Simulation summary

At the r2SCAN+rVV10 level, monoclinic AgAuCF6 (P21, no. 4) shows a maximum local magnetic moment of 0.41 μ_B, a saturation magnetisation μ_0M_s of 0.00 T and an absolute spin polarisation at the Fermi level of 59 %.
At the r2SCAN level, monoclinic OsNbO4 (C2/m, no. 12) shows a formation enthalpy of -1.9 eV per atom.
At the r2SCAN+rVV10 level, GeIrF8 (C2) shows a density of 5.98 g cm⁻³, a decomposition energy (negative if stable) of 13 meV per atom and a cohesive energy per atom of 3.95 eV per atom.
According to r2SCAN, the rhombohedral Li2Hf2IrPtAlSn(11-20) surface (R3m, no. 160) has a surface energy σ of 1.8 J m-2.
At the r2SCAN level, rhombohedral CsRb2Ag3Bi2 (R-3m, no. 166) shows a formation enthalpy of -0.3 eV per atom.
According to r2SCAN, orthorhombic HfAsTe (Immm, no. 71) has a density of 8.99 g cm⁻³, a decomposition energy (negative if stable) of 19 meV per atom, a cohesive energy per atom of 4.73 eV per atom and a DOS at E_F of 0.12 per eV per atom.
At the r2SCAN level, triclinic Gd3YHf3O11 (P1, no. 1) (remark: the magnetic order is undecided) shows a magnetic moment of 0.4 μB per atom.
According to HSE06, K3Ti3N5 (Cmc21) has a calculated energy band gap of 2.9 eV.
According to r2SCAN, ZrRuO4 (P21212) has a mean atomic volume of 12 Å^3/atom.
According to r2SCAN, BaMn2N2 (P21/m) has an incompressibility of 92 GPa.
According to r2SCAN, cubic Ca2Fe2O7 (Fd-3m, no. 227) has an incompressibility of 164 GPa.
At the r2SCAN+rVV10 level, monoclinic Mg2WSe5 (Pc, no. 7) shows a mean atomic volume of 23 Å^3/atom.
According to HSEsol, trigonal CsRb5Te3 (P3m1, no. 156) has a calculated energy band gap of 2.6 eV.
At the r2SCAN level, Rh3F4 (R-3) (remark: the magnetic order is undecided) shows a magnetic moment of 0.1 μB per atom.
At the r2SCAN+rVV10 level, the monoclinic Cu3AsTe4(20-1) surface (Cm, no. 8) shows a surface energy σ of 0.3 J m-2.
At the r2SCAN+rVV10 level, monoclinic RhAs4 (P21/c, no. 14) shows a formation enthalpy of -0.3 eV per atom.